Simulation summary

| crystal | symmetry | method | Nb-4d N(E_F) per eV per Nb atom | W-5d N(E_F) per eV per W atom | Ir-5d N(E_F) per eV per Ir atom |
|---|---|---|---|---|---|
| NbWIr₆ | P6̄m2 | DFT (r2SCAN) | 0.21 | 0.43 | 0.43 |